Calculated properties

crystal  symmetry  system  functional  remark  result
CuAgAu2  Immm  -  GGA-PBEsol  without LO-TO splitting  highest phonon wavenumber at q = 0 (without LO–TO splitting) 186 1/cm
La2InSn3Al4  Amm2  -  LDA  -  ΔHf -0.27 eV atom⁻¹
YCd2AsO6  R3  -  LDA  -  volume per atom 11.8 A^3/atom
SrZnPtO4  P2/m  -  OFR2  -  volume per atom 13.8 A^3/atom
CsRbLi2Te2  P4mm  on the lattice of CsKLi2Te2  r²SCAN  -  calculated band-gap energy 2.78 eV
Sn2V5Ti  P-4m2  -  r²SCAN+SOC  -  electronic density of states near the Fermi level (within about 0.2 eV) 1.427 states/eV per atom
CuCaBa  P4/nmm  -  HSE  -  lowest zone-center optical phonon frequency (negative if imaginary) 28.32 1/cm
InGa3Al2As6  Cm  -  HSE  -  ΔHf -0.49 eV atom⁻¹